Computed values

formula & space group & system & theory & nearest-neighbour distance d$_{NN}$ of Zr (neighbour: S), charge +2 [Å] & off-center displacement of Zr (charge state +2) [Å] & nearest-neighbour distance d$_{NN}$ of Zr (neighbour: S), charge +1 [Å] & off-center displacement of Zr (charge state +1) [Å] & nearest-neighbour distance d$_{NN}$ of Zr (neighbour: S), charge 0 [Å] & off-center displacement of Zr (charge state 0) [Å] \\
\hline
zincblende ZnS & F$\bar{4}$3m & zirconium dopant on a zinc site (ZrZn) & DFT-HSE06 & 2.41 & 0.08 & 2.47 & 0.06 & 2.49 & 0.00 \\